DFT results

We ran rev-vdW-DF2 on the reaction Zn(C2H5)(acac)* → Zn(acac)* + C2H5* on Ru(0001) (acac: acetylacetonate) (remark: this method puts whole depositions too far uphill) and found that its reaction energy (each species adsorbed separately) is -0.30 eV.

When a freestanding 1.36 nm (110) film of Ir (Fm3̄m) (10-atomic-layer-thick film) is calculated with PBEsol + non-self-consistent spin-orbit coupling on rescaled r2SCAN geometries, the density of states at the Fermi level is 1.23 states/(eV atom).

When the removal of one surface atom as AlF(g) on F-covered Al(100) at a coverage of 18.9 F atoms/nm², starting from the clean surface (periodic surface cell, 1.27 nm² in area) is calculated with RPBE//r2SCAN+rVV10 (remark: not checked against measurements; a rebuilt layer, which a real surface needn't reach; an upper bound), the removal energy (at the easiest site found, with any ligands taken from the surface) is 1.32 eV.

We ran CCSD(T)//ωB97X-D3(BJ) on the dissociation of an isolated HfH₂ molecule into HfH and H⁻ upon capture of a free electron (remark: not checked against measurements) and found that its thermochemical threshold energy at 0 K is 2.11 eV.

We ran transition-state theory on r2SCAN+rVV10 on the reaction Si-O + H2O → Si-OH + H-O of one molecule with one Si-O bond in amorphous silicon oxycarbide with 9% C and no H (modelled as Si42C10O64) (at one 1.61 Å bond picked as typical, with the attacked Si bonded to 4 O, and the leaving O to 2 Si at an angle of 129° to the bond) (remark: not checked against measurements; the glass is a bond-switching model; the attacked bond doesn't fully break; no tunnelling or back reaction) and found that its log10 of the prefactor in s⁻¹ (including the zero-point term, 900 °C) is 11.4.

We ran ωB97M(2)//PBE0-D3(BJ) on the gas-phase reaction GeH3Et → GeH2Et + H and found that its bond dissociation enthalpy at 298 K is 357.0 kJ/mol.

We ran r2SCAN+rVV10 on one Ne atom in hydrogenated amorphous carbon (a-C:H) with 36% H (modelled as C96H54) (at one cell's bottleneck, centred 1.65 Å from the nearest atom of the undisturbed glass, closest contact Ne to H 1.85 Å) (remark: the glass is a bond-switching model) and found that its length of the hop over the barrier is 3.5 Å, its largest net move of an atom of the glass in the hop over the barrier is 0.6 Å, its barrier of that single hop from its shallower side (at coarser settings) is 0.28 eV and its barrier of that single hop from its deeper side (at coarser settings) is 0.85 eV.

When the tetragonal polymorph of HfO₂ (P42/nmc) with 12.5% of its cation sites taken by In and 12.5% by Ta (unstressed, disorder represented by a single Hf₂₄In₄Ta₄O₆₄ quasirandom cell) is calculated with r2SCAN+rVV10 (remark: the tetragonal cell is distorted, and is tetragonal only on average), the mean Bader charge of In is 2.02 e, the mean Bader charge of Hf is 2.74 e, the mean Bader charge of Ta is 3.02 e and the mean Bader charge of O is -1.34 e.

We ran r2SCAN-D4//ωB97X-D3(BJ) on the complex formed between CH₃CH₂SH and Si(OH)(OSiH₃)₃ in the gas phase before they react to yield H₂O and Si(OSiH₃)₃(SCH₂CH₃) (singlet; second reactant: a molecular model of a lone silanol; surface modeled: silica) (remark: not checked against measurements) and found that its enthalpy at 298 K relative to the separated reactants is -29.0 kJ/mol.

We ran scalar-relativistic Hartree-Fock on an isolated pair of neutral Rb and Te atoms (lowest electronic state found, relative to the separate atoms) (remark: not checked against measurements) and found that its interaction energy (0.7 Å apart) is 985.3 eV, its interaction energy (0.8 Å apart) is 600.4 eV, its interaction energy (0.9 Å apart) is 378.8 eV, its interaction energy (1 Å apart) is 250.1 eV, its interaction energy (1.1 Å apart) is 171.1 eV and its interaction energy (1.2 Å apart) is 119.4 eV.

When Si-site Cl at the (101) twin boundary in the C54 phase of TiSi₂ (1 solute atom per 0.80 nm², axes chosen with a < b < c) is calculated with RPBE (remark: not checked against measurements), the segregation energy from a substitutional site in bulk TiSi2 (negative if bound) (most stable site) is 0.01 eV.

We ran r2SCAN+rVV10//rev-vdW-DF2 on MoO2Cl adsorbed on Mo/N-terminated β-Mo2N(001) (remark: the same calculation in rev-vdW-DF2 missed its lab check on binding energies) and found that its harmonic free energy of adsorption at 10 Pa (200 °C) is -4.25 eV, its harmonic free energy of adsorption at 10 Pa (300 °C) is -3.95 eV and its harmonic free energy of adsorption at 10 Pa (400 °C) is -3.64 eV.